- BiAsS₃ [Pmn2₁]: r2SCAN+D3(BJ)-ATM (remark: doubtful) hole effective mass (harmonic mean over directions) 0.922 mₑ
- AuAg [Fd-3m]: DFT (r2SCAN) V/N 17.4 Å³ per atom